Q: What does DFT-PBEsol give for AlRh4Nb (F-43m, #216) (remark: without LO-TO splitting)?
A: The highest zone-center phonon frequency is 372 cm⁻¹.

Q: What does DFT-r2SCAN give for La3CaSe4 (Cmmm, #65) (remark: without LO-TO splitting)?
A: The highest zone-center phonon frequency is 189 cm⁻¹.

Q: What does DFT-PBEsol give for AlScY2O6 (R-3, #148) (uniaxial strain ∥ [0001]: -0.8%) (remark: without LO-TO splitting)?
A: The highest zone-center phonon frequency is 719 cm⁻¹.

Q: What does MACE-MPA-0 (machine-learned potential) give for Cu3Ag7 (C2/m, #12) (remark: without LO-TO splitting)?
A: The highest zone-center phonon frequency is 201 cm⁻¹.

Task: estimate the PET-OMat-S (machine-learned potential) result for ZnBe4SeTe4 (Imm2) (remark: without LO-TO splitting).
Answer: highest zone-center phonon frequency 525 cm⁻¹

Q: What does SevenNet-0 (machine-learned potential) give for AlInCaSe4 (I-4, #82) (remark: doubtful: it relaxed to a cell whose proportions differ from the given one's by over 8%; without LO-TO splitting)?
A: The highest zone-center phonon frequency is 355 cm⁻¹.

Q: What does PET-OMat-S (machine-learned potential) give for TiCoCu2Se4 (I-42m, #121) (remark: without LO-TO splitting)?
A: The highest zone-center phonon frequency is 293 cm⁻¹.

Task: estimate the vdW-DF2 result for CuKH3 (I4/mmm, #139) (remark: without LO-TO splitting).
Answer: highest zone-center phonon frequency 1647 cm⁻¹

Task: estimate the MACE-MPA-0 (machine-learned potential) result for CuAgAs2N4 (I-4) (remark: without LO-TO splitting).
Answer: highest zone-center phonon frequency 567 cm⁻¹

Q: What does SevenNet-l3i5 (machine-learned potential) give for Al8Ga4AuPtY2 (I4/mmm, #139) (remark: without LO-TO splitting)?
A: The highest zone-center phonon frequency is 334 cm⁻¹.

Q: What does SevenNet-0 (machine-learned potential) give for Sn2LaCsO6 (P4/mmm, #123) (remark: without LO-TO splitting)?
A: The highest zone-center phonon frequency is 607 cm⁻¹.

Q: What does SevenNet-0 (machine-learned potential) give for PtRh2Cd6 (P-3m1, #164) (remark: without LO-TO splitting)?
A: The highest zone-center phonon frequency is 143 cm⁻¹.

Task: estimate the MACE-MPA-0 (machine-learned potential) result for CdPb4Se5 (I4/mmm, #139) (remark: without LO-TO splitting).
Answer: highest zone-center phonon frequency 179 cm⁻¹

Q: What does PET-OMat-S (machine-learned potential) give for Cu5NiCo4 (Cm, #8) (remark: without LO-TO splitting)?
A: The highest zone-center phonon frequency is 279 cm⁻¹.

Task: estimate the PET-MAD-S 1.6 (machine-learned potential) result for Ga3InBSb5 (R3m, #160) (remark: without LO-TO splitting).
Answer: highest zone-center phonon frequency 535 cm⁻¹

Task: estimate the PET-OMAD-S (machine-learned potential) result for hcp Cd (P63/mmc) (at 4.5 GPa) (remark: without LO-TO splitting).
Answer: highest zone-center phonon frequency 137 cm⁻¹